{"compound": "Ba5SSe4", "space_group": "Immm", "method": "PET-OMat-S (machine-learned potential)", "E_f [eV per atom]": -2.1}
{"compound": "Mn2OSe", "space_group": "I-42d", "method": "PBEsol", "remark": "not the ground state", "E_f [eV per atom]": -0.6}
{"compound": "orthorhombic Hf2 N2 Se1", "space_group": "Immm, No. 71", "method": "MACE-MPA-0 (machine-learned potential)", "E_f [eV per atom]": -1.7}
{"compound": "monoclinic Na2 O5 Sn2", "space_group": "C2/m, No. 12", "method": "MACE-MPA-0 (machine-learned potential)", "E_f [eV per atom]": -1.7}